Calculated properties

We ran vdW-DF3-opt1 on K2NbSbO6 in Fm-3m (remark: doubtful) and found that its hole mass (harmonic mean over directions) is 1.344 m_e.
We ran r2SCAN on Al3 Bi1 In1 P3 in P3m1, no. 156 (at 3 GPa) (remark: doubtful: the gap is so narrow that the bands may be crossed or inverted) and found that its calculated smallest direct gap is 0.150 eV.
We ran TPSS on Li1 Rh2 Zr1 in P4/mmm, no. 123 and found that its volume is 15.0 Å³/atom.
We ran PBEsol on Cs3 Nb1 O2 S2 in Imm2, no. 44 and found that its formation energy is -1.75 eV/atom.